When V3Pt4 [I4/mmm] is calculated with r²SCAN, the compression modulus is 221 GPa.
When a Li2Rh2ZnAl2Si(101) slab [P-4m2] is calculated with r²SCAN, the surface energy σ is 1.13 J/m^2.
We ran r²SCAN on TlPbSbO6 [P312] and found that its formation enthalpy is -1.10 eV atom⁻¹.
We ran r²SCAN on Zr3Ni [Cmcm] and found that its volume per atom is 19.9 Å³ per atom.
When a MgGaCrO4(211) slab [Imma] is calculated with r²SCAN, the surface energy σ is 1.74 J/m^2.
We ran r²SCAN on CoSn [P63/mmc] (remark: the magnetic order is undecided) and found that its magnetic moment per atom is 0.00 μ_B/atom.
We ran r²SCAN on TiNiCuSn [F-43m] and found that its crystal density is 8.30 g/cm³, its E_hull (compound itself excluded from the hull) is 159 meV atom⁻¹, its cohesive energy E_c is 4.40 eV atom⁻¹ and its electronic density of states at the Fermi level N(E_F) is 0.48 per eV per atom.
When Mo7N13 [P-3m1] is calculated with r²SCAN+rVV10, the volume per atom is 9.5 Å³ per atom.
When a CuGa15As15I(010) slab [Cm] is calculated with r²SCAN, the surface energy σ is 0.61 J/m^2.
We ran r²SCAN on a Zn2Be3Te5(170) slab [Cmc21] and found that its surface energy σ is 0.31 J/m^2.
When Ho2ReB6 [Pbam] is calculated with r²SCAN (remark: 4f moments left out), the magnetic moment per atom is 0.00 μ_B/atom.
We ran r²SCAN on Zr2Fe3Al [R-3m] and found that its formation enthalpy is -0.29 eV atom⁻¹.